DFT results

monoclinic Ca6Mg3Al (#11) was studied in DFT-r2SCAN, where its elastic constant C44 equals 13.4 GPa, its elastic constant C55 equals 7.6 GPa, its elastic constant C66 equals 14.8 GPa, its elastic constant C15 equals -4.9 GPa, its elastic constant C25 equals 4.3 GPa and its elastic constant C35 equals 6.5 GPa.
monoclinic Y2Rh2Si (#15) was studied in DFT-r2SCAN, where its elastic constant C46 equals 11.9 GPa.
monoclinic BaC2S2O6F6 (#15) was studied in r2SCAN+rVV10, where its elastic constant C11 equals 36.6 GPa, its elastic constant C12 equals 6.2 GPa, its elastic constant C13 equals 6.2 GPa, its elastic constant C22 equals 40.3 GPa, its elastic constant C23 equals 10.1 GPa and its elastic constant C33 equals 36.1 GPa.
Within DFT-r2SCAN, tetragonal ordered IrGa0.25Al0.75 (#123) is found to have an elastic constant C11 of 365 GPa, an elastic constant C12 of 195 GPa, an elastic constant C13 of 196 GPa, an elastic constant C33 of 361 GPa, an elastic constant C44 of 124 GPa and an elastic constant C66 of 128 GPa.
Within r2SCAN+rVV10, monoclinic TaSe2 (#6) is found to have an elastic constant C11 of 169 GPa, an elastic constant C12 of 52.7 GPa, an elastic constant C13 of 8.2 GPa, an elastic constant C22 of 172 GPa, an elastic constant C23 of 8.2 GPa and an elastic constant C33 of 46.2 GPa.
Within DFT-r2SCAN, hexagonal TiTa2AlC2 (#194) is found to have an elastic constant C11 of 414 GPa, an elastic constant C12 of 109 GPa, an elastic constant C13 of 129 GPa, an elastic constant C33 of 380 GPa and an elastic constant C44 of 168 GPa.
monoclinic Rb2Mn3O4 (#15) was studied in r2SCAN+U, where its elastic constant C46 equals 6.4 GPa.
Within DFT-r2SCAN, tetragonal Y5Co2Al (#140) is found to have an elastic constant C11 of 79.6 GPa, an elastic constant C12 of 48.3 GPa, an elastic constant C13 of 48.0 GPa, an elastic constant C33 of 66.6 GPa, an elastic constant C44 of 34.3 GPa and an elastic constant C66 of 36.0 GPa.
Within r2SCAN+U, triclinic V4OF11 (#1) is found to have an elastic constant C24 of -11.8 GPa, an elastic constant C25 of -1.2 GPa, an elastic constant C26 of 4.7 GPa, an elastic constant C34 of -17.2 GPa, an elastic constant C35 of -0.4 GPa and an elastic constant C36 of -0.7 GPa.
tetragonal Ni3PdAl4 (#123) was studied in DFT-r2SCAN, where its elastic constant C11 equals 303 GPa, its elastic constant C12 equals 68.0 GPa, its elastic constant C13 equals 151 GPa, its elastic constant C33 equals 222 GPa, its elastic constant C44 equals 119 GPa and its elastic constant C66 equals 38.4 GPa.
monoclinic BiSb2 (#8) was studied in r2SCAN+rVV10, where its elastic constant C46 equals -12.1 GPa.
Within DFT-r2SCAN, monoclinic Sr8IrIn2 (#12) is found to have an elastic constant C46 of 4.4 GPa.
monoclinic HfZr3N (#8) was studied in DFT-r2SCAN, where its elastic constant C11 equals 239 GPa, its elastic constant C12 equals 92.4 GPa, its elastic constant C13 equals 57.6 GPa, its elastic constant C22 equals 207 GPa, its elastic constant C23 equals 100 GPa and its elastic constant C33 equals 199 GPa.
tetragonal La12ScAl3 (#123) was studied in DFT-r2SCAN, where its elastic constant C11 equals 58.0 GPa, its elastic constant C12 equals 27.5 GPa, its elastic constant C13 equals 25.0 GPa, its elastic constant C33 equals 59.1 GPa, its elastic constant C44 equals 24.1 GPa and its elastic constant C66 equals 26.8 GPa.
Y8PtIn2 (C2/m) was studied in DFT-r2SCAN, where its elastic constant C44 equals 42.3 GPa, its elastic constant C55 equals 13.0 GPa, its elastic constant C66 equals 35.8 GPa, its elastic constant C15 equals 1.1 GPa, its elastic constant C25 equals 4.6 GPa and its elastic constant C35 equals -11.9 GPa.
Within r2SCAN+rVV10, monoclinic ordered In0.5Ga0.5Bi (#12) is found to have an elastic constant C44 of 23.7 GPa, an elastic constant C55 of 19.9 GPa, an elastic constant C66 of 22.6 GPa, an elastic constant C15 of -9.7 GPa, an elastic constant C25 of 4.3 GPa and an elastic constant C35 of -3.0 GPa.
Within r2SCAN+rVV10, C4H10CuN12 (P21/c) is found to have an elastic constant C46 of 2.6 GPa.
Within DFT-r2SCAN, tetragonal CaZnGa2Al (#119) is found to have an elastic constant C11 of 138 GPa, an elastic constant C12 of 25.9 GPa, an elastic constant C13 of 31.4 GPa, an elastic constant C33 of 163 GPa, an elastic constant C44 of 58.3 GPa and an elastic constant C66 of 37.7 GPa.
orthorhombic Sc6IrAg5 (#71) was studied in DFT-r2SCAN, where its elastic constant C11 equals 149 GPa, its elastic constant C12 equals 82.1 GPa, its elastic constant C13 equals 65.9 GPa, its elastic constant C22 equals 123 GPa, its elastic constant C23 equals 84.2 GPa and its elastic constant C33 equals 147 GPa.
LaYGa2 (Amm2) was studied in DFT-r2SCAN, where its elastic constant C11 equals 110 GPa, its elastic constant C12 equals 37.3 GPa, its elastic constant C13 equals 33.4 GPa, its elastic constant C22 equals 102 GPa, its elastic constant C23 equals 39.0 GPa and its elastic constant C33 equals 90.9 GPa.
Within DFT-r2SCAN, orthorhombic MnRu6Ga5 (#65) is found to have an elastic constant C11 of 389 GPa, an elastic constant C12 of 112 GPa, an elastic constant C13 of 169 GPa, an elastic constant C22 of 386 GPa, an elastic constant C23 of 169 GPa and an elastic constant C33 of 339 GPa.
cubic ScRu3C (#221) was studied in DFT-r2SCAN, where its elastic constant C11 equals 508 GPa, its elastic constant C12 equals 126 GPa and its elastic constant C44 equals 130 GPa.
CaHgO2 (R-3m) was studied in DFT-r2SCAN, where its elastic constant C11 equals 99.9 GPa, its elastic constant C12 equals 38.5 GPa, its elastic constant C13 equals 56.5 GPa, its elastic constant C33 equals 265 GPa, its elastic constant C44 equals 2.6 GPa and its elastic constant C14 equals -0.8 GPa.
Within DFT-r2SCAN, monoclinic Y6P5Te (#12) is found to have an elastic constant C44 of 73.2 GPa, an elastic constant C55 of 73.4 GPa, an elastic constant C66 of 60.5 GPa, an elastic constant C15 of -17.6 GPa, an elastic constant C25 of 19.3 GPa and an elastic constant C35 of 0.4 GPa.
rhombohedral Sr4Ti3Nb2O15 (#166) was studied in DFT-r2SCAN, where its elastic constant C11 equals 336 GPa, its elastic constant C12 equals 116 GPa, its elastic constant C13 equals 124 GPa, its elastic constant C33 equals 344 GPa, its elastic constant C44 equals 129 GPa and its elastic constant C14 equals -12.7 GPa.
rhombohedral La7PBr12 (#148) was studied in r2SCAN+rVV10, where its elastic constant C15 equals -2.8 GPa.
Within DFT-r2SCAN, hexagonal BaRh3Zn2 (#191) is found to have an elastic constant C11 of 173 GPa, an elastic constant C12 of 85.0 GPa, an elastic constant C13 of 86.3 GPa, an elastic constant C33 of 214 GPa and an elastic constant C44 of 54.2 GPa.
monoclinic CuPtTeO6 (#15) was studied in DFT-r2SCAN, where its elastic constant C46 equals -13.8 GPa.
Within DFT-r2SCAN, orthorhombic Rh7Zn5B3 (#51) is found to have an elastic constant C44 of 82.5 GPa, an elastic constant C55 of 74.7 GPa and an elastic constant C66 of 82.7 GPa.
Within DFT-r2SCAN, monoclinic Cu2HfSe2S (#12) is found to have an elastic constant C11 of 119 GPa, an elastic constant C12 of 39.5 GPa, an elastic constant C13 of 37.8 GPa, an elastic constant C22 of 124 GPa, an elastic constant C23 of 38.5 GPa and an elastic constant C33 of 74.4 GPa.
orthorhombic SrCu4Si (#65) was studied in DFT-r2SCAN, where its elastic constant C11 equals 140 GPa, its elastic constant C12 equals 51.8 GPa, its elastic constant C13 equals 71.5 GPa, its elastic constant C22 equals 165 GPa, its elastic constant C23 equals 73.8 GPa and its elastic constant C33 equals 181 GPa.
Within DFT-r2SCAN, tetragonal Fe2RhPd (#123) is found to have an elastic constant C11 of 307 GPa, an elastic constant C12 of 97.9 GPa, an elastic constant C13 of 160 GPa, an elastic constant C33 of 248 GPa, an elastic constant C44 of 87.3 GPa and an elastic constant C66 of 54.9 GPa.